DFT results

formula; symmetry; case; functional; energy relative to the unstrained cell [meV/atom]; mean in-plane stress, positive in tension [GPa]
zinc-blende AlP; #216; -1.6% biaxial strain in the (111) plane; SevenNet-l3i5 (machine-learned potential); 6.230; -3.063